Simulation summary

According to r2SCAN meta-GGA, ZnCo2Cr [P4/mmm] has a plasma frequency of 2.56 eV, a rms Fermi velocity of 2.32 ×10⁵ m/s, a resistivity times mean free path of 19.0 ×10⁻¹⁶ Ω m², a lowest plasma frequency of 2.44 eV, a highest plasma frequency of 2.77 eV and a resistivity times mean free path along best axis of 17.2 ×10⁻¹⁶ Ω m².